Calculated properties

formula; system; theory; remark; Ti 2p3/2 core-level shift with respect to the substrate line [eV]; Ti 2p3/2 initial-state shift vs. the substrate line [eV]; core-hole screening contribution to the Ti 2p3/2 BE shift relative to the substrate signal [eV]
clean anatase TiO2(101); "surface Ti atom (bonded to 5 O, and to N of the adsorbate; 0.8 Å below the adsorbate-free surface's top heavy atom) beside intact adsorbed N2O, coverage 0.86 × 10¹⁴ cm⁻²"; r²SCAN ΔSCF on r²SCAN+rVV10 geometries; less sure for a transition metal in a compound; -0.02; -0.26; 0.24